DFT results

* monoclinic Li4CrAsO6 (space group C2, #5): r²SCAN+U E_form -2.2 eV atom⁻¹
* trigonal Ta3TeI4Cl3 (space group P3m1, #156): r²SCAN+rVV10 in-plane (ab) electron effective mass 3.1 m₀, electron mass parallel to the c-axis 1.2 m₀